{"formula": "trigonal YZn2O6", "sg": "P-31m", "xc": "LDA", "remark": "doubtful: it includes the strain energy of another functional's geometry", "ΔEf [eV atom⁻¹]": -1.3}
{"formula": "monoclinic ZrTe3", "sg": "P2_1/m", "xc": "HSE06", "remark": "doubtful: it includes the strain energy of another functional's geometry", "ΔEf [eV atom⁻¹]": -0.8}
{"formula": "orthorhombic TaV3Ir2Co4", "sg": "Cmmm", "xc": "r2SCAN", "atomic volume [A^3/atom]": 13}
{"formula": "rhombohedral Ni2O3", "sg": "R-3m", "case": "at 4.5 GPa", "xc": "rev-vdW-DF2", "atomic volume [A^3/atom]": 9}
{"formula": "tetragonal MnRu4CuGa2", "sg": "P4/mmm", "xc": "SCAN", "remark": "doubtful: it includes the strain energy of another functional's geometry", "ΔEf [eV atom⁻¹]": -0.1}
{"formula": "cubic perovskite AlBiO3", "sg": "Pm-3m", "xc": "AM05", "atomic volume [A^3/atom]": 11}
{"formula": "monoclinic Pt2TaS6", "sg": "C2/m", "xc": "rVV10", "average DOS within approximately ±0.2 eV of the Fermi level [states/eV per atom]": 0.588}
{"formula": "LuSe5", "sg": "Cmcm", "xc": "r2SCAN+D3(BJ)", "atomic volume [A^3/atom]": 27}
{"formula": "tetragonal MgZrF6", "sg": "P4/mmm", "case": "+0.8% biaxial strain in the (001) plane", "xc": "OFR2", "atomic volume [A^3/atom]": 17}
{"formula": "hexagonal Ti", "sg": "P6/mmm", "xc": "HSE06", "average DOS within approximately ±0.2 eV of the Fermi level [states/eV per atom]": 0.419, "average Fermi velocity [10⁵ m/s]": 2.605}
{"formula": "orthorhombic CaHfSe3", "sg": "Amm2", "xc": "SCAN0", "optical absorption threshold at 10 per micron [eV]": 2.808, "optical reflectance for 589 nm light [%]": 24.31, "refractive index at 589 nm": 2.945, "Im(ñ) at 589 nm": 0.000, "refractive index at 193 nm": 1.850, "Im(ñ) at 193 nm": 1.538}
{"formula": "orthorhombic Ni6Pd2Sn3Sb", "sg": "Pmm2", "case": "+0.5% uniaxial strain along [001]", "xc": "r2SCAN", "atomic volume [A^3/atom]": 16}
{"formula": "rhombohedral BaNbAs2", "sg": "R-3m", "case": "on the lattice of BaNbP2", "xc": "r2SCAN", "average DOS within approximately ±0.2 eV of the Fermi level [states/eV per atom]": 0.582, "average Fermi velocity [10⁵ m/s]": 3.858}
{"formula": "tetragonal K2TiBr6", "sg": "I4/m", "xc": "PBEsol", "remark": "without LO-TO splitting", "top zone-centre optical mode [cm-1]": 249}
{"formula": "Ta3Cr3C2N4", "sg": "P3m1", "xc": "r2SCAN", "ΔEf [eV atom⁻¹]": -0.6}
{"formula": "orthorhombic CuCo2Sn2", "sg": "Pmma", "case": "+0.8% biaxial strain in the (100) plane", "xc": "PBEsol", "average DOS within approximately ±0.2 eV of the Fermi level [states/eV per atom]": 0.677, "spin polarization near the Fermi level [%]": -18.49, "largest local spin magnetic moment μ_spin [μ_B]": 0.367, "strain-induced change in total energy [meV per atom]": 1.577, "average in-plane stress (σxx + σyy)/2 (tensile > 0) [GPa]": 2.345}